According to r²SCAN ΔSCF on r²SCAN+rVV10 geometries, a surface Al atom (bonded to 3 O, and to N of the adsorbate; 0.5 Å above the adsorbate-free surface's top heavy atom) beside the adsorbed product of the step SiH3* → SiH2* + H* (earlier: SiH3(NiPr2) dissociates at its bond to NiPr2) on bare α-Al2O3(0001) (coverage 0.73 per nm²) (remark: its lab check passed, but had no case like this; the product may have lower forms) has a core-level Al 2p3/2 binding-energy shift (relative to the substrate's own line) of -0.34 eV, an initial-state part of the Al 2p3/2 shift (relative to the substrate's own line) of -0.51 eV and a final-state (screening) part of the Al 2p3/2 shift (relative to the substrate's own line) of 0.17 eV.
According to PBEsol ΔSCF on r²SCAN+rVV10 geometries, a surface Al atom (bonded to 3 N and F; 1.8 Å below the adsorbate-free surface's top heavy atom; Al-N 1.87 to 1.93 Å, Al-F 1.91 Å) beside intact adsorbed Hf(NMe2)4 on (0001) surface of AlN with three fluorine atoms for every four outermost aluminum atoms (adsorption density 1.00 nm⁻²) (remark: its lab check passed, but had no case like this; the slab has an unscreened polarization field; partly dissociated, with a bond stretched by over 18%; the slab's own field lowers the top's lines by roughly 0.55 eV against the substrate's; a bond of the surface opens) has a core-level Al 2p3/2 binding-energy shift (relative to the substrate's own line) of 0.69 eV.